Computed values

amorphous InGaZnO4 (cooled at 3 K/ps), Zn atom (neighbours O at 1.97, 1.97, 2.07 and 2.14 Å; H at 1.70 Å; nearest metal Zn at 2.87 Å; 1.7 Å from the defect) at interstitial H (charge 0; as H on metal; nearest metals Zn at 1.7 Å, Zn at 1.8 Å, Ga at 2.9 Å, Zn at 3.4 Å and Zn at 3.5 Å)
functional: r2SCAN meta-GGA
remark: a learned potential made the glass; the isotropic part lacks core polarization; this form is never the stable one in HSE06
isotropic ⁶⁷Zn hyperfine coupling: -44.0 MHz
principal ⁶⁷Zn hyperfine value (smallest in size): -26.3 MHz
principal ⁶⁷Zn hyperfine value (middle in size): -42.8 MHz
principal ⁶⁷Zn hyperfine value (largest in size): -62.8 MHz